First-principles data

Within PBE0@PBE, AuITe (P21/c) is found to have a computed smallest direct gap of 2.078 eV. Measurements on it find an optical gap of 0.9 eV (approximate value, spectral reflectance).

CaNa3Se4Y (P-43m) was studied in HSE06@PBE, where its computed smallest direct gap equals 3.657 eV.

Within HSE06, As2Cd2Sr (P-3m1) is found to have a computed smallest direct gap of 1.006 eV.

Cu2GaO4Sc (P2/m) (on the lattice of ScCu2InO4) was studied in PBE+U, where its computed smallest direct gap equals 1.390 eV.